Simulation summary

transition-state theory on RPBE with r²SCAN+rVV10's prefactor gives an adsorbed Mo monomer on a pseudomorphic Ag double layer on W(110) (remark: not checked against measurements; the added element's arrangement is assumed) a per-path rate constant for hopping in the lowest-barrier direction at 25 °C of 3.1e+08 s⁻¹, a per-path rate constant for hopping in the lowest-barrier direction at 100 °C of 1.8e+09 s⁻¹, a per-path rate constant for hopping in the lowest-barrier direction at 250 °C of 1.4e+10 s⁻¹ and a per-path rate constant for hopping in the lowest-barrier direction at 400 °C of 4.2e+10 s⁻¹.

r²SCAN+rVV10 gives interstitial S inside the layer in free-standing monolayer MoS2 (2H) under 2% biaxial compression (remark: the same atoms are lower as another defect; such values missed their lab check) a trap level E_t − E_v (2+/1+) of -0.45 eV, a trap depth E_c − E_t (2+/1+) of 2.48 eV, a (+2/+1) charge transition level relative to the vacuum level of -6.55 eV, a trap level E_t − E_v (1+/0) of 0.66 eV, a trap depth E_c − E_t (1+/0) of 1.37 eV and a (+1/0) charge transition level relative to the vacuum level of -5.44 eV.

r²SCAN+rVV10 predicts that the reaction O-H* + Hf(MeCp)2Me2 → O-Hf(MeCp)Me2* + MeCpH (Hf(MeCp)2Me2 = dimethylbis(methylcyclopentadienyl)hafnium) at a full inhibitor layer of aniline (bound by aniline + OH* → C6H6N* + H2O; 4.2 per nm²), less one molecule per cell, on amorphous HfO2 with 6.7 OH per nm² (1.19 nm² cell) (remark: not checked against measurements; a surface atom is drawn up, over an unknown barrier; an unconfirmed saddle; one patch of a glass that a learned potential made) has a transition-state energy relative to the separated reactants of 2.25 eV, an energy barrier with respect to the adsorbed state of 3.09 eV and a ΔE_TS = E_TS(with inhibitor) − E_TS(without inhibitor), best site on each surface of 2.30 eV.

r²SCAN+rVV10 predicts that tetragonal (P42/nmc) Hf0.5Zr0.5O2 (clamped to the polar phase's (111) plane at -3% biaxial strain, in its own lowest orientation, one quasi-random Hf16Zr16O64 cell) (remark: the tetragonal cell is distorted, and is tetragonal only on average) has an average Born effective charge of Hf of 5.07 e, an average Born effective charge of Zr of 5.16 e and an average Born effective charge of O of -2.56 e.

r²SCAN predicts that Hf0.25Zr0.75O2, tetragonal, S.G. P42/nmc, 3.12% of cation sites occupied by Ce (fully relaxed, single Zr24Hf7CeO64 SQS) (remark: the same calculation in r2SCAN+rVV10 missed its lab check) has an average low-frequency dielectric constant at constant strain of 65.0, a minimum principal static dielectric constant (clamped, constant strain) of 18.5, an intermediate principal clamped static permittivity ε^S of 85.2 and an ε_max^S (static, largest principal value) of 91.3.

scalar-relativistic r²SCAN predicts that a pair of neutral In and Au atoms in vacuum (lowest-energy electronic solution found, classical scattering integral over the repulsive part of the pair potential, energy as E_CM) (remark: not checked against measurements) has a σ_MT(E = 100 eV) of 5.75 Å², a σ_MT(E = 300 eV) of 3.78 Å², a σ_MT(E = 1000 eV) of 2.17 Å² and a σ_MT(E = 3000 eV) of 1.22 Å².

r²SCAN+rVV10 gives polar orthorhombic (Pca21) Hf0.5Zr0.5O2 with V on 12.5% of the cation sites and N on 6.25% of the anion sites (stress-free, one quasi-random Hf14Zr14V4O60N4 cell, lowest unconstrained path found for polarization reversal in 32 formula units) (remark: not checked against measurements) a ferroelectric switching energy barrier of 49.6 meV per formula unit.

r²SCAN+rVV10 predicts that Ca and Si co-doped wurtzite AlN (8.33% and 8.33% of cation sites, respectively) (fully relaxed, single Al40Ca4Si4N48 SQS) has a mean BEC of Al perpendicular to c of 2.55 e, an average Born effective charge of Al along the c axis of 2.69 e, a mean BEC of Ca perpendicular to c of 2.16 e, an average Born effective charge of Ca along the c axis of 2.22 e, a mean BEC of Si perpendicular to c of 3.10 e and an average Born effective charge of Si along the c axis of 3.31 e.

HSE06 predicts that Mg on the Al site (Mg_Al) in α-Al2O3 (charge +1, spin 1, about C1 symmetry, nucleus: Mg with 6 O at 1.94 to 2.36 Å, part of the defect, 2.36 Å from the atom with the most spin) has an e²qQ/h for ²⁵Mg of 11.5 MHz, a quadrupole asymmetry parameter of 0.18, a Voronoi atomic spin population ρ of 0.006 electrons, a N_s↑ − N_s↓ in the atom's PAW sphere of -0.001 electrons, a N_p↑ − N_p↓ in the atom's PAW sphere of 0.001 electrons and an integrated d spin density inside the atomic PAW sphere of 0.001 electrons.

scalar-relativistic MP2 predicts that an isolated pair of neutral Mo and Cs atoms (lowest electronic state found, relative to the separate atoms) (remark: not checked against measurements) has an interaction potential at an internuclear distance of 1.4 Å of 56.32 eV, an interaction potential at an internuclear distance of 1.5 Å of 37.72 eV, an interaction potential at an internuclear distance of 1.6 Å of 25.20 eV, an interaction potential at an internuclear distance of 1.8 Å of 10.97 eV and an interaction potential at an internuclear distance of 2.2 Å of 2.562 eV.

r²SCAN gives an ordinary Si–Si bond with additional H in the vicinity of the interface of SiO2 with (001) silicon (model 3) (1.6 Å from interface 1 on the Si side) (remark: one site in one model; shallow levels aren't counted; the passivant doesn't stay bonded at the defect; the defect moves or rebonds away from this site) an energetically favored charge state with E_F at the VBM of silicon of 1 e and a stable charge q with the Fermi energy at the bottom of the Si conduction band of 0.00 e.

r²SCAN+rVV10 predicts that the ligand transfer F* + AlCl(CH3)2 → CH3* + AlFCl(CH3), which hands CH3 to a top In atom (originally bonded to 3 O and 3 F) on fluorinated bixbyite In2O3(111), with 3.4 F per nm² (1.78 nm² cell) has a ΔZPE of activation from the adsorbed state of 0.01 eV, a ZPE(TS) − ZPE(separated reactants) of 0.06 eV, a zero-point energy correction to the pre-reaction adsorption energy of 0.05 eV and a ΔZPE of reaction (separated reactants → separated products) of 0.00 eV.